First-principles data

We ran PBEsol on Al4AgCuNi6 (I4/mmm) and found that its mean density of states in a window of roughly ±0.4 eV centred on EF is 0.491 states/eV per atom, its polycrystalline shear modulus in the Voigt-Reuss-Hill approximation is 51.82 GPa, its isotropic Young's modulus in the Voigt–Reuss–Hill (VRH) scheme is 141.4 GPa, its elastic stiffness constant C11 is 290.3 GPa, its elastic stiffness constant C12 is 61.40 GPa and its elastic stiffness constant C13 is 167.3 GPa.
We ran HSE06 on copper indium selenide (CuInSe2) (R-3m) and found that its mean density of states in a window of roughly ±0.4 eV centred on EF is 0.313 states/eV per atom.
We ran r2SCAN on ZrNbO4 (Pmmm) and found that its mean density of states in a window of roughly ±0.4 eV centred on EF is 0.418 states/eV per atom.
We ran PBEsol on La5LuAs6 (C2/m) and found that its mean density of states in a window of roughly ±0.4 eV centred on EF is 0.172 states/eV per atom.
We ran PBEsol on RuW3Ta4 (C2/m) and found that its mean density of states in a window of roughly ±0.4 eV centred on EF is 0.492 states/eV per atom and its ΔE vs. Pmmm order is -0.122 meV/atom.
We ran rMS-RPBEl on Cu8CaBaP4 (C2/m) and found that its mean density of states in a window of roughly ±0.4 eV centred on EF is 0.348 states/eV per atom.
When Ag2FeSiS4 (Pc) (spins 90° spiral) is calculated with PBEsol, the mean density of states in a window of roughly ±0.4 eV centred on EF is 0.330 states/eV per atom, the maximum local spin moment is 3.094 μ_B and the ΔE vs. the FM-start solution is -11.94 meV per Fe atom.
We ran optB88-vdW on Rh4TiHf3Si4 (Pm) and found that its mean density of states in a window of roughly ±0.4 eV centred on EF is 0.657 states/eV per atom.
When PdNbSi (Pnma) (+2% (001) biaxial strain) is calculated with HSE06, the mean density of states in a window of roughly ±0.4 eV centred on EF is 0.409 states/eV per atom, the elastic strain energy is 11.62 meV/atom and the average in-plane stress (σxx + σyy)/2 (tensile > 0) is 6.323 GPa.
We ran TM on Fe11Si (Cmmm) (P = 9 GPa) (remark: doubtful: the result may owe much to the strain of another method's geometry) and found that its mean density of states in a window of roughly ±0.4 eV centred on EF is 0.836 states/eV per atom, its spin polarization ratio near the Fermi energy is 10.26 % and its maximum local spin moment is 2.354 μ_B.
We ran PBEsol on IrGe4 (P3121) (-1% uniaxial strain along [11-20]) and found that its mean density of states in a window of roughly ±0.4 eV centred on EF is 0.249 states/eV per atom, its elastic strain energy is 0.692 meV/atom and its uniaxial stress (tension positive) is -1.346 GPa.
We ran PBEsol on Al2Cu2PtIrHf2 (Fmm2) and found that its mean density of states in a window of roughly ±0.4 eV centred on EF is 0.479 states/eV per atom and its ΔE vs. P-4m2 order is 83.48 meV/atom.